Simulation summary

DFT-r2SCAN run on monoclinic ordered In0.125Al0.875N (Cm), Be dopant on an In site, an ordered alloy finished: Bader charge of the Be atom (defect charge -1) = 1.73 e
r2SCAN+rVV10 run on 2H-WSe2, Be dopant on a W site finished: Bader charge of the Be atom (defect charge 0) = 1.63 e, Bader charge of the Be atom (defect charge -1) = 1.63 e, Bader charge of the Be atom (defect charge -2) = 1.59 e
r2SCAN+rVV10 run on clean InP(110) slab, reaction Be (adatom) + In (top layer) → Be (top layer) + In (adatom) (incorporation of an adatom), 1.47 nm² cell (remark: charges from the smooth valence density) finished: Bader charge of the Be atom (as an adatom) = 1.04 e, Bader charge of the Be atom (in the top layer) = 1.57 e
DFT-r2SCAN run on monoclinic ZrO2 (P21/c), Be dopant on a Zr site (remark: this charge state isn't settled) finished: Bader charge of the Be atom (defect charge +2) = 1.77 e, Bader charge of the Be atom (defect charge +1) = 1.76 e, Bader charge of the Be atom (defect charge -2) = 1.76 e
DFT-r2SCAN run on alpha-quartz SiO2 (P3221), Be on Si's site finished: Bader charge of the Be atom (defect charge -2) = 1.78 e
DFT-r2SCAN run on diamond cubic Si (Fd-3m), Be on Si's site (remark: this charge state isn't settled; may be far off, from a poor partition) finished: Bader charge of the Be atom (defect charge 0) = 1.46 e
DFT-r2SCAN run on rhombohedral AlF3, Be dopant on an Al site finished: Bader charge of the Be atom (defect charge -1) = 1.83 e